DFT results

Calculations on the oxygen vacancy (V_O) close to the interface of gallium-terminated GaAs(001) with HfO$_2$ (3.5 Å into the amorphous HfO2 from interface 2, the lower cation-terminated (001) face of GaAs against HfO2, at a site bonded to 2 Hf) with HSE (remark: one site in one model; one charge is only metastable; includes a wider rearrangement of the stack; the defect moves or rebonds away from this site; a lower structure may be missing; this method missed its lab check; includes rebonding) yield an ε$_{vert}$(+1→+2) − E$_{VBM}$(GaAs) of 0.56 eV, a relaxation energy after the vertical transition from charge +1 to +2 of 1.97 eV and a ΔQ (+2/+1) of 22.8 amu^½ Å.